With r²SCAN+rVV10, we obtain for C7H9N [P43] a calculated min. direct gap of 3.99 eV.
Calculations on Ge3Nb5 [I4/mcm] with DFT-r2SCAN yield a first-neighbor distance r(Ge–Ge) of 2.54 Å and a closest Nb–Ge contact distance of 2.60 Å.
With DFT-r2SCAN, we obtain for Au4In6K [P-6m2] a calculated bandgap energy of 0.00 eV.
Calculations on Al6Cd4O12Po [I-43m] with DFT-r2SCAN yield a splitting of the top two valence bands of 0.00 eV.
Calculations on Eu2F5 [C2/c] with DFT-r2SCAN yield a DOS(E_F) of 1.51 per eV per atom.
Calculations on C9H18N2O2 [P-1] with r²SCAN+rVV10 yield an electron effective mass m_e* at 17° to [110] of 1.4 m₀ and an electron effective mass m_e* at 14° to [1−10] of 3.1 m₀.
With r²SCAN+U+rVV10, we obtain for CrSn2F6 [P-1] an absolute value of the spin moment μ_S at the Cr site (SOC included) of 3.09 μB.
With r²SCAN+U shifted to the HSE06 gap, we obtain for lithium iron(III) pyrophosphate (LiFeP2O7) [C2] a n (λ = 589 nm, E at 28° to a) of 1.76, a n (λ = 589 nm, E at 42° to c) of 1.80 and a refractive index n along [010] at λ = 589 nm of 1.81.